Compound & Space group & System & Functional & Remark & Result \\
\hline
IrAl & No. 221 & cadmium diffusing by the vacancy mechanism, substitutional on the Al site, paired with V_Al & PBEsol on r2SCAN geometries & not checked against measurements; activation energies built on it missed their lab check & E$_{m}$ (3D) 2.31 eV; highest saddle-point energy for solute jumps, relative to the most stable solute–vacancy pair 2.31 eV \\
bixbyite In2O3 & Ia-3 & Ag on In's site, charge -1, spin 1/2, on the In site with 6 O at a mean 2.19 Å, about C2 symmetry, nucleus: In with 6 O at 2.09 to 2.22 Å, 3.43 Å from the atom with the most spin, mean of 2 alike & HSE06 & the isotropic part lacks core polarization & principal ¹¹⁵In hyperfine coupling constant of smallest magnitude -17.2 MHz; principal ¹¹⁵In hyperfine coupling constant of intermediate magnitude -18.0 MHz; A(¹¹⁵In) principal value (largest in magnitude) -18.6 MHz \\
Ta & No. 229 & randomly distributed substitutional W on Ta sites, concentration of 25.0 per 100 host sites & PBEsol & - & typical W–W nearest-neighbor distance 2.75 Å; typical interatomic distance from tungsten to the closest tantalum atom 2.76 Å; typical Ta–Ta nearest-neighbor distance 2.79 Å \\
amorphous In-Zn-O with In:Zn = 2:1 & - & O atom (of a hydroxyl; neighbours In at 2.08 Å (which has 5 O), In at 2.10 Å (5 O); H at 0.997 Å; 1.0 Å from the defect) at interstitial H (charge +1; as a hydroxyl; nearest metals Zn at 2.5 Å, In at 2.6 Å, In at 2.7 Å, In at 3.1 Å and Zn at 3.1 Å) & LAK on r2SCAN geometries & such values missed their lab check; a learned potential made the glass; includes a lasting rearrangement of the glass; the sign means little, as η is near 1 & ¹⁷O quadrupolar coupling constant C_Q 5.31 MHz; quadrupole asymmetry parameter η 1 \\
CH$_{3}$NH_ads → CH$_{2}$NH_ads + H_ads on aluminum-terminated NiAl(100) & - & - & rev-vdW-DF2 & the barrier may be too low, as DFT didn't follow the whole path & TS C···H distance (bond cleavage) 1.93 Å; ν‡ (magnitude of the imaginary frequency, fixed slab) 216 cm^-1; Bader charge on the adsorbate in the transition state (net) -0.93 e; ZPVE correction to the forward barrier height -0.16 eV \\
W$_{2}$C & No. 162 & diffusion of interstitial lithium & r2SCAN & - & q$_{Bader}$(Li) at the transition state 0.79 e; magnetic moment of Li at the transition state 0 Bohr magnetons; relaxation volume at the saddle point 10.0 Å³; shortest Li-C interatomic distance at the saddle point 2.14 Å; shortest Li-W interatomic distance at the saddle point 2.14 Å \\
BN & F-43m & N on B's site, net spin 1 μB at charge -1 and 0 μB at charge -2, in a metastable form at charge -1 & DD-r2SCAN & - & mass-weighted displacement ΔQ between charge states -1 and -2 0.96 amu^½ Å; maximum atomic displacement between charge states -1 and -2 0.16 Å \\
NH$_{3}$(ads) on Ir(211) precovered with cyclopentadienyl (Cp) groups at 1.6 per nm² & - & surface cell area 1.82 nm² & r2SCAN+rVV10//rev-vdW-DF2 & the same calculation in rev-vdW-DF2 missed its lab check on clean surfaces; the clean surface's cell may differ in width & coverage-induced change in adsorption energy from the clean surface (positive if weaker) 0.28 eV \\
c-C(O)CHCH$_{2}$CHCHCHCHCH/Rh(100) & - & - & r2SCAN+rVV10//rev-vdW-DF2 & the same calculation in rev-vdW-DF2 missed its lab check & formation energy E$_{f}$ with respect to gaseous H$_{2}$O, CH$_{4}$ and H$_{2}$ 6.95 eV \\
dimerized Ge(100)-(2×1), θ(H) = 1 ML, one H on every dimer atom & - & reaction Ge-H* + TiCl4 → Ge-Cl* + TiHCl3 (ligand's swap with surface hydrogen), 1.28 nm² surface cell & RPBE//r2SCAN+rVV10 & not checked against measurements & adsorption energy prior to reaction, negative for binding 0.50 eV; reaction energy ΔE, separated reactants → separated products 1.12 eV; pre-desorption reaction energy, from separated reactants to adsorbed products 1.32 eV; E$_{des}$ of the gaseous product -0.20 eV \\
SiGe (F-43m) with Mg on 1.56% of the Si sites (3.7×10²⁰ cm⁻³) & - & ordered alloy, periodic array of neutral dopants, at the undoped r2SCAN lattice, site symmetry -43m & r2SCAN & not checked against measurements & mean radius R$_{1}$ of the first coordination shell of Mg 2.532 Å; displacement of the Mg atom from its ideal lattice site 0.00 Å; total moment μ$_{tot}$ per dopant 0.16 Bohr magnetons; mean bond distance between the atom to be replaced and its first neighbours in the perfect host crystal 2.402 Å \\
amorphous HfO$_{2}$/amorphous In$_{2}$O$_{3}$ heterostructure & - & O atom (bonded to 1 O at 1.45 Å, 1 Hf at 2.11 Å and 1 In at 2.17 Å; 4.5 Å from the defect's centre; 0.2 Å into the amorphous In2O3 from the interface) at Al on In's site with added H (charge +3; 4.1 Å into the amorphous In2O3 from the interface) in a stack & HSE06 & one small model of the interface; includes a wider rearrangement of the stack & IAO atomic charge of oxygen in the electronic ground state -0.40 e \\
shorted FeCAP made of (001)-oriented Pca21 Hf$_{0.5}$Zr$_{0.5}$O$_{2}$ and Mo(110) electrodes & - & 8 cation planes thick, ordered alloy, bcc Mo strained to fit the film, abrupt single-domain model, polarization counted from cubic fluorite, with 1 O added for each outermost cation at its top interface, polarized toward the top interface & LDA on r2SCAN+rVV10 geometries & not checked against measurements & internal electric field along the film normal (positive along the polarization) 0.1 MV/cm \\
ligand-transfer intermediate in the gas-phase reaction ReF$_{6}$ + AlH$_{3}$ → ReHF$_{5}$ + AlH$_{2}$F & - & doublet, with both the old and the new bonds & ωB97X-D3(BJ) & - & interatomic distance R(Re-F) for the bond cleaved during the reaction 2.15 Å; Mayer bond index of the Re-F bond that the reaction cleaves 0.37; interatomic distance R(Al-H) for the bond cleaved during the reaction 1.82 Å; Mayer bond index of the Al-H bond that the reaction cleaves 0.24; Re–H distance (bond formed in the reaction) 1.71 Å; Mayer bond order of the Re–H bond formed in the reaction 0.69 \\
gaseous Nb(O)H(OiPr)2⁺ & - & doublet, rearranged, cation of: hydridodiisopropoxooxoniobium & ωB97X-D3(BJ) & - & stockholder (Hirshfeld) charge on Nb 1.03 e; Hirshfeld spin density on Nb 0.97 \\
m-ZrO$_{2}$ & - & technetium-for-zirconium substitution (Tc$_{Zr}$), charge -3, spin 1, about C1 symmetry, nucleus: Zr with 7 O at 2.13 to 2.30 Å and 1 Tc at 2.71 Å, 2.71 Å from the atom with the most spin & PBEsol on HSE06 geometries & this charge is never the stable one; the ground state is unsure & local spin population from Voronoi analysis -0.052 electrons \\